{"formula": "IO4P", "sg": "C2/c", "xc": "r²SCAN", "conduction-band effective mass at 15° from [10−1] [m_0]": 0.62, "conduction-band effective mass at 15° from [101] [m_0]": 2.8, "me*[010] [m_0]": 2.9}